DFT results

According to DFT (PBEsol), Ti₂W₂CrMoCo₁₀ (#44) has a mean distance from Cr to its 12 nearest neighbours of 2.537 Å.
According to DFT (PBEsol), NbCrPt₁₄ (#2) has a mean distance from Cr to its 12 nearest neighbours of 2.736 Å.
According to r2SCAN meta-GGA, ScCr5 (C2/m) has a mean distance from Cr to its 12 nearest neighbours of 2.642 Å.